Calculated properties

Mo(acac)2* + H* → Mo(acac)* + Hacac* on Mo(110), Hacac: acetylacetone (enol), acac: acetylacetonate by optB88-vdW//rev-vdW-DF2 (remark: this method puts whole depositions too far uphill) → reaction energy (each species adsorbed separately) 1.48 eV
reaction Me-amd* → CH3NC(CH3)NCH2* + H* on Ru(0001), Me-amd: N,N'-dimethylacetamidinate by rev-vdW-DF2 (remark: not checked against measurements) → reaction energy (each species adsorbed separately) -0.42 eV